DFT results

- β-phase Si3N4 (0001) surface functionalized with fluorine at 6.0 atoms/nm² and NH at 6.0 groups/nm², etch step (*N)SiF3 + H(g) → *N• + SiHF3(g) (H• breaking the last Si-N back bond, from the Si side; once the site has reacted with 2 HF), 1.50 nm² supercell: r2SCAN+rVV10 (remark: this method missed its lab check on barriers; a lower path may exist; semilocal DFT tends to lower or remove radicals' barriers) Ea (from the adsorbed state) 0.78 eV, E(TS) − E(separated reactants) 0.70 eV, reverse activation energy relative to the adsorbed products 0.36 eV, overall Ea (max. rise from any state to a later one, incl. desorption) 0.85 eV
- bare amorphous Al2O3, etch step *AlBr + HBr(g) → *AlBr-Br + H (on 1 Br) (HBr splitting its H-Br bond; once the site has reacted with 1 HBr), at a site with one Al that starts bonded to O at 1.71, O at 1.79, O at 1.82 and Br at 2.27 Å, 1.11 nm² cell: r2SCAN+rVV10 (remark: not checked against measurements; a lower path may exist; one patch of a glass that a learned potential made) Ea (from the adsorbed state) 0.88 eV, E(TS) − E(separated reactants) 0.28 eV
- α-cristobalite SiO2(101) with 4.9 single silanols per nm², reaction O-H* + Al2Me6 → O-Al2Me5* + CH4 (first ligand exchange), 1.63 nm² cell: RPBE//r2SCAN+rVV10 (remark: r2SCAN+rVV10 missed its lab check on barriers) activation energy Ea measured from the adsorbed state 0.84 eV, ΔE‡ relative to separated reactants 1.15 eV, reverse activation energy relative to the adsorbed products 2.41 eV, overall Ea (max. rise from any state to a later state, incl. desorption) 1.15 eV
- (111) face of silicon capped with fluorine atoms, reaction H(g) + F* → HF(g) (abstraction by a radical) at a surface Si atom, surface cell area 1.15 nm²: rev-vdW-DF2//r2SCAN+rVV10 (remark: r2SCAN+rVV10 missed its lab check on barriers) Ea from the adsorbed state 0.63 eV, apparent activation energy (TS relative to the separated reactants) 0.58 eV, reverse activation energy from the adsorbed products 1.22 eV, effective energy barrier including the desorption step (largest climb from any state to any later state) 0.63 eV